DFT results

otherwise H-covered Si(001)-2×1, with its top layer of Ge, reaction Ga(C2H5)2* → GaH(C2H5)* + C2H4(g) (β-hydride elimination; the group's β H atom goes to the Ga atom that bore the alkyl) at the two atoms of one dimer (Ge-Ga(C2H5)2 and Ge-H), 2.36 nm² cell; r2SCAN+rVV10; length of the new hydrogen–gallium bond in the reaction product: 1.56 angstrom